Simulation summary

## Ga2PbPt2 (P63/mmc, No. 194)
r2SCAN meta-GGA results
average volume per atom: 19.4 Å^3/atom

## SnAg2Se2Te (Cmc21, No. 36), at 0.5 gigapascals
PET-OMat-S (machine-learned potential) results
average volume per atom: 30.2 Å^3/atom